Calculated properties

amorphous InGaZnO4 with a low mass density of 5.53 g cm⁻³, Zn atom (with a share of the trapped electrons; neighbours O at 1.97 and 2.07 Å; H at 1.93 Å; nearest metal In at 2.64 Å; 1.93 Å from the defect) at an O vacancy holding one H (charge -1; as H on metal; the missing O was bonded to 1 Ga and 2 Zn; nearest metals Ga at 1.8 Å, Zn at 2.1 Å, Zn at 2.6 Å, In at 2.9 Å and Ga at 3.1 Å); HSE06 on r2SCAN geometries (remark: such values missed their lab check; a learned potential made the glass; the structure isn't a minimum in HSE06; it may ionize in a larger cell; metals trap two of the electrons, and in HSE06 such forms are almost never as stable as charge +1; includes a lasting rearrangement of the glass); nuclear quadrupole coupling constant C_Q of ⁶⁷Zn 28.0 MHz; EFG asymmetry parameter η 0.52